GaN with 8.33% cation-site Gd doping in the layered-hexagonal (h-BN-type) phase, layers held planar, epitaxially strained to the (0001) plane of the wurtzite phase at +2% biaxial strain, single Ga44Gd4N48 SQS by LDA (remark: not checked against measurements) -> relative energy (wurtzite film = 0) 417.5 meV per formula unit